H₂ adsorbed on a (0001) ruthenium surface already carrying 1.3 ethylcyclopentadienyl ligands per square nanometer, supercell area of 1.59 nm²; rev-vdW-DF2 (remark: this method missed its lab check on clean surfaces; an adsorbed state may be short-lived; it may split as it lands; the clean surface's cell may differ in width); change in E_ads with respect to the pristine surface (positive = less strongly bound): 0.03 eV
Mo(N(CH3)2)4 adsorbed on Mo(110) precovered with 4.6 NH per nm², supercell area of 1.75 nm²; rev-vdW-DF2 (remark: this method missed its lab check on clean surfaces; an adsorbed state may be short-lived); change in E_ads with respect to the pristine surface (positive = less strongly bound): 1.09 eV
N(CH3)3 adsorbed on Rh(111) precovered with 11.9 AlF per nm², 1.01 nm² cell; RPBE//rev-vdW-DF2 (remark: the same calculation in rev-vdW-DF2 missed its lab check on clean surfaces; the search may have missed a lower arrangement of the layer; it binds differently on the clean surface); change in E_ads with respect to the pristine surface (positive = less strongly bound): 0.21 eV